Calculated properties

BaLaCuTe3 (space group Pnma)
functional: r2SCAN with the gap of HSE06, with independent particles
film extinction coefficient at 532 nm: 0.15
n (film, λ = 532 nm): 3.22

AgZn2GaS4 (space group I-4), temperature: 600, bands: hse06, carriers: holes, doping: 19
functional: strained cells' levels (r2SCAN, without spin-orbit coupling)
deformation potential E_def of the valence band: 2.0 eV

CsCl-type MnZn
functional: r2SCAN meta-GGA
maximum magnetic moment on an individual atom: 3.83 μ_B
magnetisation μ0M: 0.00 T
absolute value of the spin polarization at EF: 0.00 %
energetic preference for ferromagnetism over the lowest-lying alternative ordering: -25 meV per magnetic atom
observed: Mn0.50Zn0.50 (alloy, β1, CsCl type, Pm-3m): ordered moment = 3.4 μB (for Mn, canted, total Mn moment, neutron diffraction)

Fe3Co (space group P4/mmm)
functional: r2SCAN meta-GGA
E_f: -0.1 eV atom⁻¹

YMoF6 (space group R-3)
functional: r2SCAN+U
shear modulus: 14 GPa
elastic modulus: 23 GPa

MgHfO3 (space group R-3)
functional: r2SCAN meta-GGA
compression modulus: 161 GPa

SrGa2O(BO3)2 (space group R-3c)
functional: r2SCAN meta-GGA
E_f: -2.5 eV atom⁻¹

FeIr5 (space group Cmmm)
functional: r2SCAN meta-GGA
density: 20.20 g/cm^3
energy above the convex hull of competing phases: 27 meV per atom
cohesive energy Ec: 6.74 eV atom⁻¹
density of states at the Fermi energy: 0.88 per eV per atom

ScCoP (space group Pnma)
functional: r2SCAN meta-GGA
compression modulus: 154 GPa

Hf2CuGe4(170) (space group Cmcm)
functional: r2SCAN+rVV10
specific surface energy: 1.7 J m⁻²

CaB2C2 (space group I4/mcm)
functional: r2SCAN+rVV10
E_f: -0.4 eV atom⁻¹

Mg3Se2S(010) (space group Cc)
functional: r2SCAN+rVV10
VBM depth below vacuum: 6.4 eV

Cu2InBSe4 (space group I-4)
functional: Boltzmann equation in r2SCAN
ratio of coherence conductivity κc to total lattice thermal conductivity κL at room temperature (BTE with the r2SCAN functional): 4.15 %
max/min LTC anisotropy at room temperature (DFT-r2SCAN + BTE): 1.03
κ_lat along the lowest-conductivity axis (T = 300 K, BTE, r²SCAN): 3.23 W/(m·K)
average phonon broadening relative to mode frequency at room temperature from the BTE with the r2SCAN functional: 3.09 %
average κL (r2SCAN, 300 K): 3.3 W/(m·K)

GeS2 (space group I-42d)
functional: HSE06 hybrid DFT
highest principal lattice thermal conductivity at room temperature from the Peierls–Boltzmann equation with the HSE06 hybrid functional: 8.94 W/(m·K)

MoCr2B4 (space group Immm)
functional: r2SCAN meta-GGA
magnetization M: 0.0 μB/atom

gamma-Y2Si2O7 (space group P21/c)
functional: r2SCAN meta-GGA
shear modulus: 66 GPa
elastic modulus: 172 GPa
observed: shear modulus = 61 GPa (γ, ceramic), Young's modulus = 155 GPa (γ, ceramic)